We ran r2SCAN+rVV10 on perovskite (SrTiO₃)_8 containing 4 substitutional Ca at Sr positions ((111) thin film with +2% in-plane biaxial strain, single quasirandom configuration, P1 space group) (remark: not checked against measurements) and found that its effective coordination number of Ca is 8, its largest displacement of Ca from its ideal site is 0.53 Å, its mean bond length of Ti is 1.943 Å, its shortest bond of Ti is 1.808 Å, its effective coordination number of Ti is 5.4 and its largest displacement of Ti from its ideal site is 0.23 Å.

We ran r2SCAN+rVV10 on ZrO₂ + 3.12 at.% Ca + 3.12 at.% W (cation basis), orthorhombic Pbca, antipolar (relaxed lattice parameters and positions (zero stress), one Zr₃₀CaWO₆₄ SQS, no configurational averaging) and found that its effective coordination number of Ca is 6.8, its mean bond length of Ca is 2.308 Å, its effective coordination number of Zr is 6.8, its mean bond length of Zr is 2.147 Å, its effective coordination number of W is 6.6 and its mean bond length of W is 1.982 Å.

When ZrO₂ + 6.25 at.% Ca + 6.25 at.% W (cation basis), orthorhombic Pbca, antipolar (relaxed lattice parameters and positions (zero stress), one Zr₂₈Ca₂W₂O₆₄ SQS, no configurational averaging) is calculated with r2SCAN+rVV10, the effective coordination number of Ca is 6.8, the mean bond length of Ca is 2.306 Å, the effective coordination number of Zr is 6.7, the mean bond length of Zr is 2.145 Å, the effective coordination number of W is 6.6 and the mean bond length of W is 1.982 Å.

We ran r2SCAN+rVV10 on (Ca, Zr) co-substituted perovskite SrTiO₃ (4 Ca on Sr sites and 4 Zr on Ti sites per 8 formula units) (single stress-free SQS cell, P1) (remark: not checked against measurements) and found that its effective coordination number of Ca is 7.3, its largest displacement of Ca from its ideal site is 0.31 Å, its mean bond length of Ti is 1.953 Å, its shortest bond of Ti is 1.845 Å, its effective coordination number of Ti is 5.5 and its largest displacement of Ti from its ideal site is 0.13 Å.